First-principles data

MgCdSi2As4 [I-4] by DD-RSH-CAM with spin-orbit coupling → theoretical band gap 1.87 eV
Li6CdCl8 [Fm-3m] by HSE06 → theoretical band gap 5.70 eV
scheelite-type sodium yttrium molybdate [I-4] by r2SCAN → bulk modulus 85 GPa
TiNbN2 [P4/mmm], (110) face by r2SCAN (remark: on (110), N next to Nb, H to N and Nb) → barrier to splitting adsorbed NH3 in r2SCAN 0.88 eV, transition-state energy for splitting NH3 in r2SCAN -0.025 eV
hexagonal HoPdAl by r2SCAN → energy of formation -0.92 eV per atom
AlZr8Ge7O32 [I-4] by HSE06 (remark: the magnetic order is undecided) → net moment 0.02 μB per atom
zinc-blende cadmium sulfide by HSE06 → net moment 0.00 μB per atom
NdRe2Si2B [P4/mmm] by r2SCAN → energy of formation -0.53 eV per atom
Pt2Ga2Al [P-3m1] by r2SCAN → net moment 0.00 μB per atom
BaSr4O5 [R-3m] by HSE06 → volume 17.9 Å³ per atom
Y5Ir2Te2 [Cmce] by r²SCAN+rVV10 → volume 25.8 Å³ per atom
zinc gallate spinel, (100) face by r2SCAN (remark: may be polar) → surface energy 1.89 J/m²
Ti6PtSb [Pm-3], (111) face by PBEsol → surface energy 2.08 J/m²
BaPtBi [Pnma] by r²SCAN+rVV10 → energy of formation -0.84 eV per atom
Nb3O [R-3c], (10-11) face by r2SCAN → surface energy 2.14 J/m²
PdAg2Sn4 [C2/m] by r²SCAN+rVV10 → volume 22.7 Å³ per atom
MgBe2S3 [Cc], arsenic replacing sulfur by r²SCAN, against HSE06's band edges → defect's donor level, below the conduction-band bottom 2.86 eV, defect's acceptor level, above the valence-band top 2.00 eV, defect's deepest level, from the nearer band edge 2.00 eV
PdGa6 [Cmcm], (110) surface by r2SCAN → surface energy 0.50 J/m²
Ba2PtAu [Amm2], (001) face by RPBE → adsorption energy of N by RPBE 0.83 eV
ZrTiMn4 [C2/m] by r2SCAN → volume 15.4 Å³ per atom
Cu2InGaS4 [I-4] by DD-r²SCANH with spin-orbit coupling → theoretical band gap 1.73 eV
germanium diselenide [Fdd2] by HSE06 → theoretical least direct gap 2.51 eV, theoretical band gap with spin-orbit coupling 2.41 eV [lab value: GeSe2 (P21/c): band gap = 2.5 eV (crystalline); GeSe2 (amorphous): optical gap = 2.25 eV]
zinc-blende magnesium sulfide, face: (1 1 0) by r²SCAN+rVV10 → surface energy of the lowest termination of (110) 0.773 J/m²
Sc3SiS2 [Cmcm] by HSE06 → theoretical band gap 0.00 eV
NiIr3Sb8 [P2/m] by r2SCAN → shear modulus 54 GPa, Young's modulus 141 GPa
ZrMn6Ge6 [P6/mmm] by r2SCAN → shear modulus 103 GPa, Young's modulus 249 GPa
FeCd3In8Sn4As16 [I-4m2], (101) face by r²SCAN+rVV10 → surface energy 0.77 J/m²
olivine-type beryllium aluminate by r2SCAN → shear modulus 163 GPa, Young's modulus 398 GPa [lab value: shear modulus = 158.58 GPa (olivine, 298 K, Hill average from single-crystal constants, ultrasonic pulse), Young's modulus = 446 GPa]
eulytite (bismuth orthosilicate), interstitial zinc atom by the study of a defect (r²SCAN, against HSE06's band edges) → defect's formation energy in mid-gap, under the growth that favours it 2.11 eV, interstitial's formation energy in mid-gap, from its element 1.09 eV
Tb5Ge3C [C2/m], no spin by r2SCAN → density 8.21 g/cm³, states at Fermi level 0.481 per eV per atom
ZrFeAl [Amm2], (211) face by r2SCAN → surface energy 2.10 J/m²
YCrSbO6 [P-31c] by r²SCAN+U → volume 12.2 Å³ per atom